1. Bi2OS2 in No. 129, 2D slab, 2-layer stack: r²SCAN+D3(BJ) average nearest-neighbour interatomic distance 2.494 Å, distance between the outermost atomic planes 24.82 Å, average layer-to-layer distance 13.91 Å
2. GeSSe in No. 156, 2D slab, 4-layer stack: PBEsol0 (remark: doubtful: the step to a band edge, which was taken from another method's bands, may not hold here) calculated direct band gap 1.309 eV
3. 1T-TiSe2, indium substituting for titanium, substitution level 1/9: r²SCAN+rVV10 substitution energy E_sub 3.19 eV
4. Hg2Th, slab model of the (11-20) surface, with a thickness of about 7 Å: r²SCAN+SOC D(E) averaged from about 0.2 eV below to about 0.2 eV above EF 0.866 states/eV per atom
5. Pd3Ir (0 1 0) in No. 11, 7.7 Å thin film: MACE-MPA-0 (machine-learned potential) γ_surf 1.91 J m-2
6. beta-CuCl (10-10), 16.6 Å thin film: DFT (PBE) average nearest-neighbour interatomic distance 2.292 Å, slab thickness between the outermost nuclei 14.59 Å, shortest interatomic distance 2.262 Å
7. Ni2SiO4 in No. 227, indium substituting for silicon, substitution level 1/4: DFT (PBEsol) calculated energy of the lowest unoccupied state relative to the highest occupied state 0.000 eV
8. zinc-blende NbN (1 1 0), 6.7 Å thin film: DFT (PBE) D(E) averaged from about 0.2 eV below to about 0.2 eV above EF 0.219 states/eV per atom
9. WB in No. 15, neutral boron monovacancy, 32-atom cell, B-rich growth conditions: SevenNet-0 (machine-learned potential) defect formation enthalpy ΔHf 0.59 eV
10. InSc2YN4 (1 0 0) in No. 119, 4.7 Å thin film: DFT (PBE) ionization potential (IP) 3.58 eV
11. Al3GaSb4 (11-20) in No. 160, 6.5 Å thin film: r²SCAN+D3(BJ) ionization potential (IP) 5.01 eV
12. wurtzite MgTe (11-20) in No. 186, 13.7 Å thin film: r²SCAN+rVV10 (remark: doubtful: it includes the strain energy of another functional's geometry) γ_surf 0.44 J m-2